DFT results

1. the reaction Mo(CH2CHCHCH2)3* → Mo(CH2CHCHCH2)2* + CH2CHCHCH2* on Mo(110) precovered with 11.4 O per nm², 1.75 nm² cell: harmonic transition-state theory on RPBE//rev-vdW-DF2 (remark: the layer has a lower arrangement that the search missed; the barrier may be far too high, as the path may not begin at the reactant's lowest pose; the layer rearranges into a higher form than its reference, and a lower one may exist; any barrier to entering the layer is left out; only an estimate, as no saddle converged; may be too fast, as any rise to the separated fragments isn't counted) log10 of the reactive sticking coefficient at 300 °C, neglecting site blocking by the layer -20.5
2. SiH(CH3)3(ads) → Si(CH3)3(ads) + H(ads) on Ru(0001) at a CH3 precoverage of 5.9 nm⁻², slab cell with a surface area of 1.02 nm²: harmonic transition-state theory on rev-vdW-DF2 (remark: this method missed its lab check on clean surfaces' barriers; any barrier to entering the layer is left out; may be too fast, as any rise to the separated fragments isn't counted) log10 of the reactive sticking coefficient at 300 °C, neglecting site blocking by the layer -2.8